Simulation summary

At the HSE06 hybrid DFT level, Pr2B4O8ICl (space group P1) (remark: 4f levels left out) shows a calculated band gap of 3.79 eV.